Calculated properties

MgSnFeF6 (space group C2), neutral F vacancy (site 1 of 3), 27-atom cell / r²SCAN+rVV10 / total spin moment ms of the cell: 11 Bohr magnetons / largest on-site spin moment: 3.522 Bohr magnetons
Ba2LuTaO6 (space group Fm-3m), W substituting for Ta, 1 in 4 / r²SCAN / total spin moment ms of the cell: 1 Bohr magnetons / largest on-site spin moment: 0.469 Bohr magnetons
CaCuO2 (space group No. 123), Ni substituting for Cu (NiCu), 1-in-8 replacement / r²SCAN+rVV10 / total spin moment ms of the cell: 0.974 Bohr magnetons / largest on-site spin moment: 0.511 Bohr magnetons
Rb4In2S5 (space group P-1), N substituting for S (site 3 of 5), 10% N / DFT-LDA / total spin moment ms of the cell: 1.001 Bohr magnetons / largest on-site spin moment: 0.543 Bohr magnetons
Mg2Zn6S7Se (space group No. 6), As substituting for S (AsS) (site 1 of 7), 1-in-14 replacement / r²SCAN (remark: doubtful) / total spin moment ms of the cell: 0.333 Bohr magnetons / largest on-site spin moment: 0.124 Bohr magnetons
iridium pernitride (space group No. 14), Pt substituting for Ir (PtIr), 1-in-12 replacement / r²SCAN / total spin moment ms of the cell: 1 Bohr magnetons / largest on-site spin moment: 0.320 Bohr magnetons
HfWO5 (space group Pm), neutral O vacancy (site 5 of 10), 28-atom cell / r²SCAN (remark: doubtful: the moment doesn't fit the electron count, so bands are partly filled on this k-mesh) / total spin moment ms of the cell: 1.5 Bohr magnetons / largest on-site spin moment: 0.837 Bohr magnetons
H6NC2OCl (space group No. 11), P substituting for C (PC) (next to 3 H), 1-in-8 replacement / r²SCAN+D3(BJ) / total spin moment ms of the cell: 1 Bohr magnetons / largest on-site spin moment: 0.183 Bohr magnetons
BeZn3Te4 (space group No. 156), Cl substituting for Te (ClTe) (site 3 of 4), 1-in-16 replacement / r²SCANh (remark: doubtful) / total spin moment ms of the cell: 0.500 Bohr magnetons / largest on-site spin moment: 0.053 Bohr magnetons
V2Pt2S3Se5 (space group No. 8), P substituting for S (P_S) (site 2 of 3), 1-in-6 replacement / r²SCAN+rVV10 / total spin moment ms of the cell: 3 Bohr magnetons / largest on-site spin moment: 1.167 Bohr magnetons
Ba2Cu2HfS5 (space group No. 12), neutral vacant S site (VS) (next to 2 Cu), calculated in a cell of 30 atoms / r²SCAN+D3(BJ) (remark: doubtful: the moment doesn't fit the electron count, so bands are partly filled on this k-mesh) / total spin moment ms of the cell: 1.111 Bohr magnetons / largest on-site spin moment: 0.044 Bohr magnetons
YCd2BiO6 (space group No. 146), neutral H at an interstitial site (H_i), calculated in a cell of 30 atoms / GGA-PBEsol / total spin moment ms of the cell: 0.920 Bohr magnetons / largest on-site spin moment: 0.166 Bohr magnetons
InGaPAs (space group No. 160), neutral vacant Ga site (VGa) (site 4 of 4), calculated in a cell of 48 atoms / vdW-DF-C09 (remark: doubtful: the moment doesn't fit the electron count, so bands are partly filled on this k-mesh) / total spin moment ms of the cell: 0.766 Bohr magnetons / largest on-site spin moment: 0.273 Bohr magnetons
barium iron tantalate (space group No. 225), Mn substituting for Fe (MnFe), 1-in-4 replacement / GGA-PBEsol (remark: not the ground state; doubtful: the moment doesn't fit the electron count, so bands are partly filled on this k-mesh) / total spin moment ms of the cell: 18.26 Bohr magnetons / largest on-site spin moment: 3.878 Bohr magnetons
1T-HfSe2 (space group P-3m1), Ru substituting for Hf, 25% Ru / PBEsol+SOC (remark: doubtful: the moment doesn't fit the electron count, so bands are partly filled on this k-mesh) / total spin moment ms of the cell: 0.676 Bohr magnetons / largest on-site spin moment: 0.421 Bohr magnetons / largest absolute orbital contribution to an atom's magnetic moment: 0.082 Bohr magnetons
In4Al2P3As3 (space group No. 156), neutral In on the P site (InP) (site 1 of 3), calculated in a cell of 48 atoms / r²SCAN (remark: doubtful) / total spin moment ms of the cell: 0.222 Bohr magnetons / largest on-site spin moment: 0.032 Bohr magnetons
Pb4Sn2S3Te3 (space group No. 156), Ga substituting for Sn (GaSn) (next to 3 S and 3 Te), 1-in-6 replacement / HSE (remark: doubtful) / total spin moment ms of the cell: 0.499 Bohr magnetons / largest on-site spin moment: 0.022 Bohr magnetons
Hg3ZrS2Cl6 (space group P21/c), Au substituting for Hg (site 1 of 2), 1 in 6 / r²SCAN (remark: doubtful) / total spin moment ms of the cell: 1 Bohr magnetons / largest on-site spin moment: 0.385 Bohr magnetons
tavorite FeSO4F (space group No. 15), Cd substituting for Fe (CdFe), 1-in-4 replacement / r²SCAN+rVV10 (remark: not the ground state) / total spin moment ms of the cell: 14 Bohr magnetons / largest on-site spin moment: 4.044 Bohr magnetons
MgCd3Se4 (space group P3m1), neutral Cd vacancy (site 2 of 3), 32-atom cell / HSE (remark: doubtful) / total spin moment ms of the cell: 2 Bohr magnetons
Bi6TeO12 (space group No. 148), Zr substituting for Bi (ZrBi), 1-in-12 replacement / GGA-PBEsol / total spin moment ms of the cell: 1 Bohr magnetons / largest on-site spin moment: 0.135 Bohr magnetons
Cd2SnO4 (space group Pbam), neutral Sn vacancy, 28-atom cell / optB88-vdW / total spin moment ms of the cell: 4 Bohr magnetons / largest on-site spin moment: 0.738 Bohr magnetons
gallium(II) selenide (space group No. 187), Hf substituting for Ga (HfGa) (site 1 of 2), 1-in-16 replacement / GGA-PBEsol (remark: doubtful) / total spin moment ms of the cell: 0.000 Bohr magnetons / largest on-site spin moment: 0.000 Bohr magnetons
CaAl2SiO6 (space group No. 9), Sb substituting for Si (SbSi), 1-in-4 replacement / BEEF-vdW / total spin moment ms of the cell: 1 Bohr magnetons / largest on-site spin moment: 0.216 Bohr magnetons